Computed values

Compound, Space group, System, Method, Remark, Result
Rb2MgClBr3, Immm, "(100) face, 7.5-Å-thick slab", HSE12+SOC, -, electron affinity 1.68 eV
Sc2AsSe, -, "(11-20)-cut slab, approximately 10 Å thick, {110} in cubic notation, with bismuth replacing the outermost scandium", DFT-LDA, -, density of electronic states g(E) within roughly 0.2 eV on either side of the Fermi level 0.321 states/eV per atom
InCrO3, R-3, -, r2SCAN meta-GGA, -, unit cell dimension a 5.237 angstrom; length of lattice vector c 14.13 angstrom
RuAl2, I4/mmm, "Ni_Al, 1/18 substitution", DFT (PBEsol), doubtful, total spin moment m_s of the cell 0.106 Bohr magnetons; largest local magnetic moment (spin contribution) 0.047 Bohr magnetons
scandium oxide fluoride, Pnma, "N_O, 1/16 substitution", HSE06 hybrid DFT, -, unit cell dimension a 7.294 angstrom; unit-cell parameter b 3.429 angstrom; length of lattice vector c 5.385 angstrom; avg. dopant–NN distance (4 neighbors) 2.177 angstrom; volume change per atom 0.658 %
YRu6P4, P-6m2, "neutral V_Ru (12-fold site), supercell size: 33 atoms", MS2, "doubtful: the average over energy may be far from the value at the Fermi level itself, and can even change the other way", density of electronic states g(E) within roughly 0.4 eV on either side of the Fermi level 0.458 states/eV per atom
Ti5Rh, P4/mmm, "vanadium atom occupying a Ti lattice site (next to 1 Rh and 12 Ti), 1/20 substitution", r2SCAN meta-GGA, -, density of electronic states g(E) within roughly 0.4 eV on either side of the Fermi level 1.164 states/eV per atom
InSnSe3, P-1, "(001) surface, 21.6 Å film", HSE06 hybrid DFT, -, density of electronic states g(E) within roughly 0.2 eV on either side of the Fermi level 0.185 states/eV per atom
Nb2Sn3, Cmce, "(001) face, 10.6-Å-thick slab", HSE06 hybrid DFT, doubtful: it includes the strain energy of another functional's geometry, surface energy γ 1.48 J/m²
NaH2I, P21/m, -, HSE06+D3, -, V/N 23.7 Å3/atom
ZrNiGe, Pnma, "(010) face, 3.9-Å-thick slab", r2SCAN+rVV10, -, surface energy γ 2.24 J/m²
Hf5VRu4, P4/mmm, "(110) face, 4.5-Å-thick slab", r2SCAN meta-GGA, not the ground state; doubtful, surface energy γ 2.19 J/m²